Simulation summary

According to HSE06 hybrid DFT, substitutional antimony on the germanium site in stannite-type CZGSe (site fraction 1/4) (remark: doubtful: it includes the strain energy of another functional's geometry) has a substitution energy of 1.28 eV.